DFT results

| Compound | Space group | Theory | Density of states within about 0.4 eV of the Fermi energy [states/eV per atom] | Highest phonon frequency at q = 0 for the cell used in the calculation [cm⁻¹] |
|---|---|---|---|---|
| tetragonal intermetallic AuBi | P4/mmm, no. 123 | r2SCAN+rVV10 | 0.410 | 85.34 |